Computed values

r2SCAN with HSE06 band edges gives Co/InAlAs$_{2}$ (110) (remark: this method failed a lab check: a barrier's change between two contacts on one III–V crystal; this method failed a lab check: a barrier's change between two nitrides or other such compounds on Si or Ge) an electron barrier of 0.53 eV and a hole barrier of 0.83 eV.

r2SCAN+rVV10 with HSE06 band edges gives 1L WSSe (S side down) contacted by CoSi$_{2}$ (110) (remark: this method failed a lab check: a barrier's change between two contacts, against spectra) an electron barrier of 0.601 eV and a hole barrier of 1.329 eV.